Computed values

| Compound | Symmetry | Case | Functional | Calculated E$_{g}$ [eV] | experiment |
|---|---|---|---|---|---|
| NbV6Mo2 | C2/m | - | hybrid DFT (HSE06) | 0.00 | - |
| La1 Sb2 Ti1 (1 0 1) surface | P4/nmm | 11.9 Å film | hybrid DFT (HSE06) | 0.00 | - |
| In2 Rh3 Ti1 | P4/mmm | - | hybrid DFT (HSE06) | 0.00 | - |
| Ag2 In2 S5 Zn1 (0 1 0) surface | Cm | 7.9 Å film | DFT-PBEsol | 1.03 | - |
| CsBH4 | F-43m | (110) surface, 12.8 Å film | HLE16 | 6.10 | - |
| Ca2 Ge1 S4 (0 0 1) surface | Fddd | 11.3 Å film | DFT (LDA) | 2.05 | - |
| Au1 Ni1 Pd2 (11-20) surface | R-3m | 6.9 Å film | hybrid DFT (HSE06) | 0.00 | - |
| Pt3 Zn2 | - | (0001) slab, about 11 Å thick ({111} on the underlying cubic axes), with Rh for the outermost Pt | DFT (r2SCAN) | 0.00 | - |
| B1 Ba2 Ge2 Ir2 | C2/m | - | DFT-PBEsol | 0.00 | - |
| Fe1 Nb2 Pt1 Sn2 | I-42d | - | r2SCAN+rVV10 | 0.70 | - |
| Cu2 Ti1 (10-10) surface | P6/mmm | 7.3 Å film | optB86b-vdW | 0.00 | - |
| Hf1 S6 Zr2 | R-3 | - | rVV10 | 0.85 | - |
| As1 In1 P2 Se6 | P2$_{1}$ | - | hybrid DFT (HSE06) | 1.68 | - |
| InGaSe2 | C2/m | sheet, 1 layer | HSE12 | 2.74 | - |
| NaMnCl3 | R-3 | - | r2SCANh | 4.76 | - |
| Ba1 Cl1 N1 Sr1 (11-20) surface | R3m | 7.9 Å film | HSE12s | 1.52 | - |
| dimanganese boride (Mn$_{2}$B) | I4/mcm | - | DFT (r2SCAN) | 0.00 | Mn2B (phase not stated): band gap = 0 eV (a metal, no gap) |
| As1 Mo2 S2 (0 1 0) surface | P2$_{1}$/m | 6.3 Å film | DFT-PBEsol | 0.00 | - |
| Ga1 Si1 Sr1 (11-20) surface | P-6m2 | 4.2 Å film | HSE12s | 0.00 | - |
| Cs1 Na2 S1 Se3 Ta1 | Cm | - | B1WC | 3.04 | - |
| Co3 Fe1 Ga2 (1 1 0) surface | P4/mmm | 4.0 Å film | DFT (r2SCAN) | 0.00 | - |
| Co3 Ir1 Te8 | C2/m | - | rVV10 | 0.00 | - |
| Co1 Ni4 (1 0 0) surface | C2/m | 3.5 Å film | PBEsol+DMFT | 0.00 | - |
| Cd1 F4 Ni1 | - | (010) slab, about 10 Å thick ({110} on the underlying tetragonal axes) | hybrid DFT (HSE06) | 4.01 | - |